DFT results

Experimentally, undoped AgAlS2 (chalcopyrite, I-42d) has a band gap of 3.13 eV. When selenium on the sulfur site (site 2 of 2) in AgAlS2 [Pna21] (1 out of 16) is calculated with B3PW91, the calculated maximum gap around the Fermi energy is 3.539 eV and the calculated highest occupied to lowest unoccupied eigenvalue gap is 3.539 eV. We ran HSE06 hybrid DFT on a sheet of Mo2S2SeTe and found that its calculated maximum gap around the Fermi energy is 1.955 eV and its calculated highest occupied to lowest unoccupied eigenvalue gap is 1.955 eV. When a neutral oxygen-site vacancy (site 5 of 6) in ordered Hf0.75Zr0.25O2 [Amm2] (24 atoms/cell) is calculated with B1WC, the calculated maximum gap around the Fermi energy is 3.179 eV and the calculated highest occupied to lowest unoccupied eigenvalue gap is 2.306 eV. We ran HSE06 hybrid DFT on bromine on the sulfur site (site 1 of 3) in HfSnS3Se [Imm2] (1 out of 12) and found that its calculated maximum gap around the Fermi energy is 0.804 eV and its calculated highest occupied to lowest unoccupied eigenvalue gap is 0.000 eV.